Simulation summary

According to MACE-MPA-0 (machine-learned potential), NbCo2Sn (space group Fm-3m) has a formation energy of -0.13 eV atom⁻¹. At the rVV10 level, monoclinic C₄O₂Te₄ (space group #14) shows a formation energy of 0.17 eV atom⁻¹. According to PET-OMAD-S (machine-learned potential), Cu2ZnGeSe4 (space group I-4) has a formation energy of -0.34 eV atom⁻¹. According to PET-OMat-S (machine-learned potential), tetragonal Cu₃BS₄ (space group #121) has a formation energy of -0.31 eV atom⁻¹. According to r2SCAN, Ti3VSiC2 (space group Cmcm) has a formation energy of -0.87 eV atom⁻¹. At the PET-MAD-S 1.6 (machine-learned potential) level, Ag3AlB8 (space group P6/mmm) shows a formation energy of 0.34 eV atom⁻¹. According to HSE06, monoclinic W₄CrNbCN₅ (space group #6) has a formation energy of -0.42 eV atom⁻¹. According to HSE06, orthorhombic Co₂MnB₄ (space group #71) (remark: doubtful: it includes the strain energy of another functional's geometry) has a formation energy of -0.07 eV atom⁻¹.